MgTiCuZn [F-43m], at 20 GPa by DFT-PBEsol => mean atomic volume 12.9 A^3/atom
Pb5GeTe6 [C2/m] by SCAN+rVV10 => theoretical band-gap energy 0.71 eV
GaAlNP [R3m] by DFT (LDA) => E_form -0.58 eV atom⁻¹
NaK3TiS4 [P-43m] by PET-MAD-S 1.6 (machine-learned potential) (remark: without LO-TO splitting) => highest-frequency Γ mode without LO–TO splitting 365 cm⁻¹
Pt3TeS5 [Cm], +1.5% uniaxial strain along [010] by HSE06+D3(BJ) => elastic strain energy 2.271 meV atom⁻¹, tension-positive uniaxial stress 2.639 GPa
Be2HgZnSe4 [Cm], +1.8% shear strain between [100] and [010] by DFT-HSE06 => theoretical smallest direct gap 2.056 eV
Rb2LaBiTeS3 [Pm] by DFT (LDA) => mean atomic volume 30.5 A^3/atom
Hf3SnO8 [I-42m], +1.2% biaxial strain in the (001) plane by DFT-PBEsol => mean atomic volume 11.3 A^3/atom